## non-crystalline In–Ga–Zn oxide with [In]:[Ga]:[Zn] = 5:1:6, O atom (bonded to 1 In and 3 Zn; 3.83 Å from the defect) at an O vacancy holding one H (charge -1; as H on metal; the missing O was bonded to 1 In and 2 Zn; nearest metals Zn at 1.9 Å, Zn at 2.0 Å, In at 2.4 Å, In at 2.7 Å and Zn at 2.8 Å)
DFT (r2SCAN) results
remark: not checked against measurements; a learned potential made the glass; metals trap two of the electrons, and in HSE06 such forms are almost never as stable as charge +1; without the cell's charged background, about 0.2 eV higher per unit of positive charge; with the core hole its sign may differ
initial-state O 1s core-level binding energy shift relative to the O average in the defect-free film: -0.24 eV
O 1s BE shift (initial state only, same atom, defective minus pristine): 0.01 eV

## ordered Ga$_{0.75}$Al$_{0.25}$P (space group P$\bar{4}$3m, No. 215), As$_{\mathrm{i}}$, alloy with ordered site occupancies
r²SCAN with HSE06 band edges results
remark: a lower state may be missing; the guest may have taken a host atom's site
transition level (+1/-1) above E$_v$: 1.35 eV
transition level (+1/-1) below E$_c$: 0.94 eV

## Aurivillius-phase SrBi2Ta2O9 (space group Cmc21), Au on Bi's site
r²SCAN with HSE06 band edges results
remark: the carriers may be the host's own; a charge may not be stable; a further charge may be stable
highest stable charge state: 3 e

## gaseous GaMe3(NCMe), name: (acetonitrile)trimethylgallium
binary-encounter-Bethe (BEB) theory on G0W0 levels//ωB97X-D3(BJ) results
remark: not checked against measurements
electron energy at which the ionization cross section peaks: 73 eV

## the aqueous cleavage of the Si-O bond of Si(OH)3-OAl(OH)2(H2O) (a cluster model of a silicate of Al) by HF2⁻, 3 further explicit waters, etchant at 1 mol/L, associative path
PBE0-D3(BJ)/SMD//B3LYP-D4 results
remark: this method missed its lab check; includes the metal's uptake of water; the metal may hold too few waters; forms with a further bridge, which can be much lower, were left out
ΔG‡(TS1) vs. separated reactants (Si–F formation, 25 °C): 25.1 kJ mol⁻¹
relative free energy ΔG of the adduct IM1 at 25 °C (separated reactants taken as zero): 23.2 kJ mol⁻¹

## complex of one oxygen vacancy and 2 fluorine atoms near the interface of orthorhombic-phase HfO$_2$(100) on amorphous SiO$_2$, located 0.3 Å inside the orthorhombic HfO$_2$ layer from interface 1
hybrid DFT (HSE06) results
remark: one site in one model
total spin moment in charge state +2: 0.00 Bohr magnetons

## a-GeSe$_2$, one Kr atom, energetically preferred site in one glass model, centered 1.89 Å from the nearest atom of the unperturbed network, closest approach Kr–Se at 3.53 Å, guest at rest
r²SCAN+rVV10 results
remark: a learned potential made the glass; counted from a lower form of the glass
net charge on the Kr atom by Bader partitioning: -0.02 e
largest atomic displacement u$_{max}$ (glass atoms only): 2.05 angstrom
glass-network distortion energy ΔE$_{dist}$: 0.04 eV

## monoclinic HfO$_2$ (space group P2$_1$/c, No. 14), As$_{\mathrm{O}}$, O site with CN = 3, charge q = +5, As off-site after optimization, akin to a close interstitial–vacancy pair, carrier scattering excluded, defect conc. 1E20/cm³, temperature 300 K, RTA solution
HSE06 (partly with r²SCAN force constants) + T-matrix and Boltzmann transport results
remark: the same calculation in r2SCAN missed its lab check on dopants that give free carriers; the defect's scattering is probably a little low; the host's anharmonic force constants fit less well than usual
vibrational frequency below which modes carry 50% of the phonon heat flux: 2.0 THz
mean free path below which phonons carry 50% of the heat: 28 nm

## amorphous InGaZnO4 with 6.9 OH per nm², band of the bend of OH bonded to Ga and In (the lower in wavenumber of 2 such; one mode per cell) at the reacting site before the step O-GaMe2* + H2O → O-GaMe(OH)* + CH4 (earlier: GaMe3 binds at O-H and loses Me as CH4), 1.2 nm² cell
r²SCAN+rVV10 results
remark: not checked against measurements; one small patch, and a learned potential made the glass
infrared band strength per cell for out-of-plane polarisation: 1.0 km/mol

## bare, unpassivated amorphous Al$_2$O$_3$, F atom (in F5W; bonded to W, and to Al of the surface; F-W 2.00 Å, F-surface Al 1.99 Å) of reacted WF6 (split into F5W (on Al and O) and F (on Al)), surface concentration Γ = 0.90 nm⁻²
r²SCAN on r²SCAN+rVV10 geometries results
remark: one small patch, and a learned potential made the glass; other products may be lower; less sure, as electrons probably drifted into a level that the hole pulls down
final-state Bader charge of F, including the core-hole charge: -0.01 e
Bader electron gain ΔN of the adsorbate in response to core ionization (overestimates the transferred charge): 0.19

## amorphous In-Ga-O with In:Ga = 3:1, O atom (bonded to 3 In; 3.47 Å from the defect) at interstitial H (charge -1; as H on metal; nearest metals In at 1.8 Å, In at 2.3 Å, Ga at 2.4 Å, Ga at 2.6 Å and Ga at 2.9 Å)
HSE06 on r²SCAN geometries results
remark: such values missed their lab check; a learned potential made the glass; it may ionize in a larger cell; usually not the lowest form at this charge
¹⁷O quadrupole coupling C_Q (eQV_zz/h): 3.97 MHz

## aqueous-phase reaction of Sc(OH)$_2$(NHScF$_2$(H$_2$O))(H$_2$O) with HF to give Sc(OH)$_2$(NH$_2$)(H$_2$O) and ScF$_3$(H$_2$O), non-ionized species at 1 mol·L⁻¹ in pure water, solvent not modeled explicitly
ωB97M-V/C-PCM//B3LYP-D4 results
remark: checked against only a few measurements
Gibbs free energy change for the reaction at 25 °C: -104.9 kJ mol⁻¹

## amorphous In-Ga-O with In:Ga = 2:1, O atom (bonded to 3 In and 1 Ga at 1.90 to 2.42 Å), melt-quench model no. 5, without defects
HSE06 on r²SCAN geometries results
remark: such values missed their lab check; a learned potential made the glass
¹⁷O quadrupole coupling C_Q (eQV_zz/h): -3.60 MHz

## reaction Co(EtCp)* + H* → Co* + EtCpH* on Co/Si-terminated CoSi2(110), EtCpH: 1-ethylcyclopentadiene
harmonic transition-state theory on rev-vdW-DF2 results
remark: this method missed its lab check on barriers
log10 of the forward rate constant in site⁻¹ s⁻¹ at 200 °C and unit coverages: 5.6
log10 of the forward rate constant in site⁻¹ s⁻¹ at 300 °C and unit coverages: 7.0
log10 of the forward rate constant in site⁻¹ s⁻¹ at 400 °C and unit coverages: 8.0
log10 of the backward rate constant in site⁻¹ s⁻¹ at 300 °C and unit coverages: 4.2

## ordered AlSb$_{0.5}$As$_{0.5}$ (space group P$\bar{4}$m2, No. 115), Cr$_{\mathrm{i}}$, alloy with ordered site occupancies
r²SCAN+rVV10 results
Bader charge of the Cr atom in charge state +2: 0.80 e
Bader charge of the Cr atom in charge state +1: 0.67 e

## rhombohedral AlLaO$_3$ (space group R$\bar{3}$c, No. 167), Ag$_{\mathrm{i}}$
hybrid DFT (HSE06) results
remark: a lower state may be missing; the guest may have taken a host atom's site; not converged with the cell's size; less sure for a partly filled d or f shell; r2SCAN misplaces the host's 4f levels; the host's gap may be too narrow; this method missed its lab check
transition level (+1/-1) above E$_v$: 4.96 eV
transition level (+1/-1) below E$_c$: 0.52 eV

## CW (space group P$\bar{6}$m2, No. 187), Pt diffusion via vacancies, substitutional on the W site, paired with V_W
RPBE on r²SCAN geometries results
remark: not checked against measurements; activation energies built on it missed their lab check
barrier to migration parallel to the (001) plane: 3.98 eV
upper bound on the migration barrier for three-dimensional diffusion: 4.33 eV
energy of the highest solute–vacancy exchange transition state above the lowest-energy solute–vacancy pair: 3.44 eV

## reaction CO* → C* + O* on Ru/Si-terminated CsCl-type RuSi(110) precovered with 14.4 Si per nm², supercell area of 0.97 nm²
RPBE//rev-vdW-DF2 results
remark: the surface itself rearranges
E$_a$,rev (from separately adsorbed products): 2.85 eV
TS energy vs. gas-phase reactant: 1.08 eV
change in transition-state energy from the clean surface, with both energies relative to the gas: -0.85 eV

## bixbyite In$_2$O$_3$ (space group Ia$\bar{3}$, No. 206), Os$_{\mathrm{In}}$, charge +3, spin 1, on the In site with 6 O at a mean 2.19 Å, about C2 symmetry, nucleus: In with 6 O at 2.13 to 2.41 Å, 3.43 Å from the atom with the most spin, mean of 2 alike
DD-PBE0 on HSE06 geometries results
remark: the isotropic part lacks core polarization
indium-115 isotropic HFC constant: 43.6 MHz
b(¹¹⁵In) (A∥ = a + 2b): 1.98 MHz

## alpha-quartz O$_2$Si, K$_{\mathrm{i}}$-Ge$_{\mathrm{Si}}$ complex, charge 0, spin 1/2, about C1 symmetry, nucleus: O with 1 Si at 1.60 Å, 1 Ge at 1.83 Å and 1 K at 2.88 Å, 1.83 Å from the atom with the most spin
hybrid DFT (HSE06) results
remark: this charge is never the stable one
¹⁷O principal hyperfine coupling constant (smallest in magnitude): -15.3 MHz
oxygen-17 hyperfine interaction tensor eigenvalue with the middle absolute value: -15.5 MHz
principal component of A(¹⁷O) with the largest absolute value: -27.4 MHz
core contribution to the ¹⁷O Fermi contact term: 2.53 MHz

## gas-phase reaction RhCl₃ + HBr → RhBrCl₂ + HCl
transition-state theory with Eckart tunneling on ωB97M-V//ωB97X-D3(BJ) results
remark: this method missed its lab check on rates; a ground state's spin is unsure; overstated, as the saddle lies below the reactants
log₁₀ of the rate coefficient in cm³ molecule⁻¹ s⁻¹ at 100 °C in the high-pressure limit: -10.5
log₁₀ of the rate coefficient in cm³ molecule⁻¹ s⁻¹ at 200 °C in the high-pressure limit: -11.0
log₁₀ of the rate coefficient in cm³ molecule⁻¹ s⁻¹ at 300 °C in the high-pressure limit: -11.3
log₁₀ of the rate coefficient in cm³ molecule⁻¹ s⁻¹ at 400 °C in the high-pressure limit: -11.5

## oxygen vacancy near the a-Al$_2$O$_3$/a-SiO$_2$ interface, in the amorphous Al$_2$O$_3$, 2.6 Å away from interface 1
DFT (r2SCAN) results
remark: one site in one model; shallow levels aren't counted; a nearby site is lower; a lower state of another sort isn't counted; a lower structure may be missing
energetically favored charge state with the Fermi level at the top of the valence band of amorphous Al$_2$O$_3$: 2 e
charge state of lowest formation energy at the conduction band minimum of amorphous Al$_2$O$_3$: 0.00 e

## zinc-blende AsGa (space group F$\bar{4}$3m, No. 216), Cr$_{\mathrm{Ga}}$, 1×10^20 uncharged defects per cm³, each with 3 unpaired electrons
r²SCAN + T-matrix and Boltzmann transport results
remark: this method missed its lab check; leaves out scattering by the defect's spin or reorientation; rough, as its electronic state depends on the k-points
reduction in lattice thermal conductivity at 300 K: 60 %
extra thermal resistivity at T = 300 K: 35 m K/kW

## a bilayer of α-In2Se3-type In2S3 (fourfold side down) on α-In2Se3-type In2S3 (fourfold side up) sliding from AcBbA BcCaB to AcBbA CaAbC stacking, at -2% biaxial strain, sites lettered from the bottom, anions in capitals
rev-vdW-DF2 results
remark: not checked against measurements; a layer's own planes slip at some shifts, so it may keep its form only by symmetry
γ$_{DW}$ (shear, Frenkel-Kontorova): 0.628 eV/nm
tensile domain wall energy (Frenkel-Kontorova model): 1.168 eV/nm
tensile domain-wall width w from the Frenkel-Kontorova (FK) model: 6.89 nm